Computed values

* H-terminated Si(001)-(2×1), reaction SiH3CH3(g) + H* → SiH2CH3* + H2(g) (exchange with a surface group; the two bonds swap partners) at a surface Si atom, simulation cell of area 2.36 nm²: transition-state theory on HSE06-D3(BJ)//r²SCAN+rVV10 (remark: not checked against measurements) log10 of the reaction rate per free site (s⁻¹) from the gas phase at 1 Torr and 400 °C -13.1, log10 of the reaction rate per free site (s⁻¹) from the gas phase at 1 Torr and 600 °C -9.5, log10 of the reaction rate per free site (s⁻¹) from the gas phase at 1 Torr and 800 °C -7.2, log10 of the reaction rate per free site (s⁻¹) from the gas phase at 1 Torr and 1000 °C -5.5, base-10 log of the elementary-step rate constant, in s⁻¹, from the adsorbed initial state at 400 °C -5.0, base-10 log of the elementary-step rate constant, in s⁻¹, from the adsorbed initial state at 600 °C -1.0
* OH-terminated SiO2(101) (α-cristobalite, single silanols, 4.9 OH nm⁻²), etch step (*O)SiF3 + NH3(g) → *OH + SiF3(NH2)(g) (NH3 breaking the last Si-O back bond; once the site has reacted with 2 HF), in-plane cell area of 1.63 nm²: transition-state theory on HSE06-D3(BJ)//r²SCAN+rVV10 with a CCSD(T) cluster correction (remark: r2SCAN+rVV10 missed its lab check on barriers; a higher saddle may lie on the way; a lower path may exist) log10 of the reaction rate per free site in s⁻¹ from the gas phase at 1 Torr and 25 °C -13.9, log10 of the reaction rate per free site in s⁻¹ from the gas phase at 1 Torr and 250 °C -7.3, log10 of the reaction rate per free site in s⁻¹ from the gas phase at 1 Torr and 600 °C -3.7, log base 10 of the per-second reaction rate constant of the adsorbed species at 25 °C -13.4, log base 10 of the per-second reaction rate constant of the adsorbed species at 250 °C -1.9, log base 10 of the per-second reaction rate constant of the adsorbed species at 600 °C 4.2
* Si(001)-(2×1):H surface, apart from the reacting sites, reaction Si2H6(g) → SiH3* + SiH3* (dissociative adsorption) at the two atoms of one dimer (bare Ge and bare Ge), surface supercell of 2.36 nm²: transition-state theory on RPBE//r²SCAN+rVV10 (remark: r2SCAN+rVV10 missed its lab check on barriers) log10 of the reaction rate per free site in s⁻¹ from the gas at 1 Torr and 400 °C -6.6, log10 of the reaction rate per free site in s⁻¹ from the gas at 1 Torr and 600 °C -4.6, log10 of the reaction rate per free site in s⁻¹ from the gas at 1 Torr and 800 °C -3.3, log10 of the reaction rate per free site in s⁻¹ from the gas at 1 Torr and 1000 °C -2.4